Calculated properties

[ωB97X-D3(BJ)] gaseous PtF2(CO)2: permanent electric dipole moment (μ) = 6.10 D
[ωB97M-V without VV10//ωB97X-D3(BJ)] gaseous CoCp(CO)(NCMe), name: (acetonitrile)(carbonyl)(cyclopentadienyl)cobalt (remark: not checked against measurements; a ground state's spin is unsure): α_iso (static, electronic) = 19.7 Å^3
[optB86b-vdW] bilayer of SnSSe (Se-Sn-S from the bottom) on SnSSe (S-Sn-Se from the bottom) in AbC AcB stacking, registry given bottom first, anions in caps (remark: not checked against measurements): VB edge position relative to E_vac on the upper side = -6.388 eV, conduction-band minimum (CBM) measured from the upper-surface vacuum level = -5.675 eV
[LAK on r2SCAN geometries] amorphous Ga-Zn oxide (Ga:Zn = 1:1), O atom (bonded to 2 Ga and 2 Zn; 3.68 Å from the defect) at interstitial H (charge -1; as a hydroxyl; nearest metals Ga at 2.4 Å, Zn at 2.5 Å, Zn at 2.5 Å, Ga at 2.8 Å and Ga at 3.0 Å) (remark: such values missed their lab check; a learned potential made the glass; metals trap two of the electrons; the sign means little, as η is near 1): ¹⁷O C_Q = -3.40 MHz
[hybrid DFT (HSE06)] wurtzite aluminum nitride, Ga–S defect pair (Ga_{Al}–S_{N}), charge 0, spin 1/2, about Cs symmetry, nucleus: Al with 4 N at 1.89 to 1.92 Å, 2.64 Å from the atom with the most spin, mean of 2 alike: net unpaired spin inside the atomic Voronoi polyhedron = 0.078 electrons, p-projected spin magnetization within the atom's PAW sphere = 0.009 electrons, d-orbital spin population in the atom's PAW sphere = 0.011 electrons
[LAK on r2SCAN geometries] amorphous In-Ga-Zn oxide (In:Ga:Zn = 2:1:2), O atom (bonded to 2 In and 1 Zn; 3.44 Å from the defect) at interstitial H (charge +1; as a hydroxyl; nearest metals Zn at 2.5 Å, In at 2.6 Å, In at 2.7 Å, Zn at 2.9 Å and In at 3.1 Å) (remark: such values missed their lab check; a learned potential made the glass): ¹⁷O C_Q = -3.33 MHz
[hybrid DFT (HSE06)] HfSiO4 (space group I41/amd), F on O's site next to P on Si's site, charge +1, spin 1/2, about Cs symmetry, nucleus: O with 1 Si at 1.64 Å and 2 Hf at 2.13 to 2.28 Å, 2.78 Å from the atom with the most spin, mean of 2 alike (remark: this charge is never the stable one): ¹⁷O isotropic hyperfine coupling constant = -22.1 MHz, ¹⁷O dipolar hyperfine coupling T (A∥ = a_iso + 2T) = -8.20 MHz, CQ(¹⁷O) = -2.72 MHz, nuclear quadrupole coupling asymmetry η = 0.71, net unpaired spin inside the atomic Voronoi polyhedron = 0.053 electrons, PAW-sphere s spin population of the atom = 0.003 electrons
[LAK on r2SCAN geometries] amorphous In-Ga mixed oxide with a molar In-to-Ga ratio of 1:2, O atom (bonded to 1 In and 2 Ga; 2.38 Å from the defect) at interstitial H (charge -1; as H on metal; nearest metals In at 1.8 Å, Ga at 2.3 Å, Ga at 2.5 Å, In at 3.0 Å and In at 3.1 Å) (remark: such values missed their lab check; a learned potential made the glass; usually not the lowest form at this charge): ¹⁷O C_Q = 5.02 MHz
[optB88-vdW//rev-vdW-DF2] cyclo-CH(O)CHCHCHCHCH adsorbed on W(110) (remark: the same calculation in rev-vdW-DF2 missed its lab check): formation energy (gas-phase references: H2O, CH4, H2) = 3.93 eV
[DFT (r2SCAN)] amorphous Ga-Zn mixed oxide with a molar Ga-to-Zn ratio of 1:2, Ga atom (neighbours O at 1.80, 1.84, 1.85 and 1.85 Å; nearest metal Ga at 3.09 Å), quenched sample no. 7, free of defects (remark: not checked against measurements; a learned potential made the glass): initial-state Ga 1s core-level binding energy shift relative to the Ga average in the defect-free film = -0.13 eV
[DFT-PBEsol] bare Mo(110), band of the Si-H stretch of SiH bonded to four Mo (one mode per cell) at the reacting site before the step SiH2* → SiH* + H* (earlier: SiH4 dissociates at its bond to H, then the fragment gives H to the face), 1.1 nm² cell: d_avg of the bonds involved in the stretching mode = 1.501 Å
[HSE06 on r2SCAN geometries] amorphous In-Zn mixed oxide with a molar In-to-Zn ratio of 5:1, In atom (bonded to 5 O at 2.07 to 2.28 Å) (the lower in coupling of 2 such), quenched sample no. 6, free of defects (remark: such values missed their lab check, which had only other elements; a learned potential made the glass): ¹¹⁵In quadrupolar coupling constant C_Q = -244 MHz
[BEEF-vdW on rev-vdW-DF2 geometries] bare Ir(111), ordered monolayer of the carboxylic acid C7HF5O2 (R-COOH → RCOO* + ½ H2, R = pentafluorophenyl), 2.62 molecules per nm², 1 per cell (remark: not checked against measurements; a thicker slab probably binds a little more strongly): reaction energy per molecule relative to the uncoated surface and gas-phase molecules (negative = favorable) = -0.75 eV
[harmonic transition-state theory on r2SCAN+rVV10//rev-vdW-DF2] surface reaction Si2H6* → SiH3SiH2* + H* on the (110) face of CsCl-type RuSi with mixed Ru–Si termination and 6.2 preadsorbed CO per nm², slab cell with a surface area of 0.97 nm² (remark: the same calculation in rev-vdW-DF2 missed its lab check on clean surfaces' barriers; an adsorbate has partly split; an adsorbed state may be short-lived; it may split as it lands; the saddle has no imaginary mode on a rigid slab): log₁₀ of the forward rate constant kf (s⁻¹) at 200 °C = 10.6, log₁₀ of the forward rate constant kf (s⁻¹) at 300 °C = 11.2, log₁₀ of the forward rate constant kf (s⁻¹) at 400 °C = 11.6
[HSE06 at r2SCAN's lattice] wurtzite gallium nitride (space group P63mc), F–Fe defect pair (F_{N}–Fe_{Ga}), charge +2, Cs symmetry, atom: the defect's F, with 1 Fe and 3 Ga as neighbours: ωE (stiffest axis, all other atoms clamped, 72-site cell, 1 k-point) = 284 cm-1
[DD-PBE0 on HSE06 geometries] C-type yttrium oxide, Ca–F defect pair (Ca_{Y}–F_{O}), charge -1, spin 1/2, on the Y site with 6 O at a mean 2.28 Å, about C1 symmetry, nucleus: Y with 5 O at 2.23 to 2.35 Å and 1 F at 2.34 Å, with the most spin: net unpaired spin inside the atomic Voronoi polyhedron = 0.152 electrons
[r2SCAN+rVV10] zinc blende AlN co-doped with 12.5% Ga and 12.5% Y on the cation sites, zero external stress, random alloy modelled by one Al36Ga6Y6N48 SQS: volume/cation = 22.60 Å^3
[DFT (r2SCAN)] V-substituted 4H-SiC (P63mc, dopant concentration 7.6×10²⁰ cm⁻³, 1.56% of Si positions), periodic array of neutral dopants, site beside 4 C (quasi-cubic), at the undoped r2SCAN lattice, a competing form, site symmetry 3m (remark: not checked against measurements): energy relative to the preferred form with site symmetry m = 0.13 eV, average first-shell distance around vanadium = 1.970 Å, shortest distance from V to an atom in its first coordination shell = 1.964 Å, longest bond distance from V to its first coordination shell = 1.987 Å, V displacement from the substitutional site = 0.05 Å, total magnetic moment per dopant = 1 Bohr magnetons
[HISS] 3C-silicon carbide (space group F-43m), substitutional Mn on the Si site, M_tot = 4 μ_B at q = -1, M_tot = 5 μ_B at q = -2 (remark: such values missed their lab check): reorganisation energy λ for q = -1, starting at the q = -2 equilibrium geometry = 0.34 eV, Huang-Rhys parameter for charge state -1, from the relaxed geometry of charge state -2 = 4.4, effective phonon energy at charge -1, -1/-2 configuration coordinate = 70 meV, reorganisation energy λ for q = -2, starting at the q = -1 equilibrium geometry = 0.38 eV, Huang-Rhys parameter for charge state -2, from the relaxed geometry of charge state -1 = 4.8, effective phonon energy at charge -2, -1/-2 configuration coordinate = 74 meV
[HISS] an O vacancy with added H near the interface of amorphous Al2O3 on amorphous SiO2, 5.2 Å into the amorphous Al2O3 from interface 1 (remark: one site in one model; a metastable level in HSE06; the glass itself may hold the carrier; includes a wider rearrangement of the stack; its depth differs with its charge; the same calculation in HSE06 missed its lab check): trap energy ET − EV for the +1/0 transition, with respect to the a-Al2O3 valence band = 6.20 eV
[r2SCAN+rVV10] hydroxylated m-HfO2(-111) with 2.3 terminal and 2.3 bridging OH per nm², reaction O-H* + NbF5 → O-NbF4* + HF (first ligand exchange), A_cell = 1.31 nm²: ε_HOMO of the starting slab relative to the vacuum level = -7.02 eV, slab ε_LUMO referenced to the vacuum level (before reaction) = -2.18 eV, change in the supercell dipole moment along the outward surface normal from the pre-reaction surface to the TS = -0.50 e Å
[DFT (r2SCAN)] N on O's site with added H near the interface of amorphous SiO2 on amorphous InGaZnO4 (model 2), 6.4 Å into the amorphous InGaZnO4 from interface 1 (remark: one site in one model; includes a wider rearrangement of the stack; an unsure charge correction; its depth differs with its charge; not checked against measurements): energy to release H to an interstitial site 5.0 Å into amorphous InGaZnO4, Fermi level at the VBM of amorphous InGaZnO4 = 0.04 eV
[HSE06 ΔSCF on r2SCAN geometries] amorphous phase of In-Ga-Zn-O with 3:2:1 cation stoichiometry, Zn atom (neighbours O at 2.00, 2.05, 2.06 and 2.09 Å; H at 1.70 Å; nearest metal Ga at 3.07 Å; 1.7 Å from the defect) at interstitial H (charge -1; as H on metal; nearest metals Zn at 1.7 Å, Zn at 1.8 Å, Ga at 3.1 Å, Zn at 3.1 Å and Ga at 3.2 Å) (remark: not checked against measurements; a learned potential made the glass; usually not the lowest form at this charge; without the cell's charged background, about 0.2 eV higher per unit of positive charge): Zn 2p core-level binding energy shift relative to the Zn average in the defect-free film = -0.42 eV
[optB86b-vdW on r2SCAN geometries] hexagonal molybdenum phosphide (space group P-6m2), W diffusing interstitially (remark: not checked against measurements): energy cost of the true interstitial over the most stable form, where it replaces a host atom on its site = 0.22 eV
[DFT-PBEsol] tetragonal (P42/nmc) Hf0.5Zr0.5O2 with Al on 6.25% of the cation sites and Ta on 6.25% of the cation sites, clamped to the polar phase's (001) plane at 0% biaxial strain, in its own lowest orientation, one quasi-random Hf14Zr14Al2Ta2O64 cell (remark: the same calculation in r2SCAN+rVV10 missed its lab check; the tetragonal cell is distorted, and is tetragonal only on average): energy referenced to the polar Pca21 film = 21.4 meV per formula unit
[DFT (r2SCAN)] amorphous In-Zn mixed oxide with a molar In-to-Zn ratio of 1:3, hydroxyl's H at interstitial H (charge +1) (remark: such values missed their lab check, which had only other elements; a learned potential made the glass; some sites include a lasting rearrangement of the glass): site-averaged ²H NMR quadrupolar coupling magnitude C_Q (8 sites whose oxygen is bonded to 1 indium and 2 zinc neighbours) = 0.237 MHz, average of abs(C_Q) for hydrogen-2 over the 12 sites where the O it is bound to is bonded to 3 Zn = 0.218 MHz
[DD-PBE0 on HSE06 geometries] hexagonal lanthanum oxide (space group P-3m1), substitutional Sb on the La site, charge +1, spin 1/2, about C3v symmetry, nucleus: Sb with 4 O at 1.99 Å, part of the defect and with the most spin (remark: this charge is never the stable one; the isotropic part lacks core polarization): isotropic HFCC a_iso of antimony-121 = 7796 MHz, anisotropic ¹²¹Sb hyperfine constant b (A∥ = a + 2b) = 193 MHz
[DD-RSH-CAM] cubic gallium aluminum phosphide Ga3AlP4 (space group P-43m), substitutional Fe on the Al site, atomically ordered alloy (remark: this method missed its lab check on levels): zero-phonon line for electron capture in charge state 0 = 1.41 eV, Franck–Condon relaxation energy on electron trapping by the 0 charge state = 0.14 eV, average phonon energy for electron capture in charge state 0 = 37 meV, S (Huang–Rhys, lower bound) for e⁻ capture at q = 0 = 3.6, classical barrier for electron capture by multiphonon emission at a center of charge 0 = 3.02 eV, photoluminescence peak energy for radiative recombination of a conduction-band electron with the defect in charge state 0 = 1.28 eV
[r2SCAN ΔSCF on r2SCAN+rVV10 geometries] (111)-oriented bixbyite In2O3 with a bare surface, F atom (bonded to 3 In of the surface) of reacted MoF6 (split into F5MoO (with O from the slab, on In) and F (on In)), 0.56 nm⁻² coverage (remark: its lab check passed, but had no case like this; other products may be lower): F 1s BE (vs. E_vac of the adsorbate-free surface, one-point calibration to experiment) = 689.65 eV
[HSE06 ΔSCF on r2SCAN+rVV10 geometries] hydroxylated β-Ga2O3(010) (5.8 terminal OH/nm², 5.8 bridging OH/nm²), C atom (in CHO2; bonded to H and 2 O) of reacted HCOOH (split into CHO2 (on Ga) and H (on O)), 0.73 nm⁻² coverage (remark: not checked against measurements; other products may be lower; less sure, as electrons probably drifted into a level that the hole pulls down): shift in carbon 1s binding energy from that of carbon bonded to H and 2 O in HCOOH vapour = -1.88 eV
[LAK on r2SCAN geometries] amorphous phase of In-Ga-Zn-O with 4:1:1 cation stoichiometry, H atom (neighbours Zn at 1.64 Å (which has 3 O), In at 1.95 Å (5 O); nearest O at 2.35 and 2.77 Å) at an O vacancy with one H 2.6 Å away (charge -1; as H on metal; the missing O was bonded to 3 In and 1 Zn; the metals nearest to the vacant site are Ga at 1.7 Å, In at 1.7 Å, In at 2.5 Å, In at 2.9 Å and Zn at 3.2 Å) (remark: such values missed their lab check, which had only other elements; a learned potential made the glass; metals trap two of the electrons, and in HSE06 such forms are almost never as stable as charge +1): NQCC C_Q for ²H = 0.069 MHz, asymmetry parameter of the nuclear quadrupole interaction = 0.18
[TASK on r2SCAN+rVV10 geometries] polar o-phase (Pca21) Hf0.5Zr0.5O2 (111) layer between two grounded Rh (111) contacts, 6 cation planes thick, ordered alloy, fcc Rh strained to fit the film, abrupt single-domain model, polarization counted from cubic fluorite, with 1/2 F added for each outermost cation at its top interface, at the top electrode (remark: the same calculation in r2SCAN+rVV10 missed its lab check; rough, as the potential in the film isn't linear; includes any change in the interface's bonding): electron barrier with polarization pointing away from the electrode minus that with it pointing toward the electrode = -0.48 eV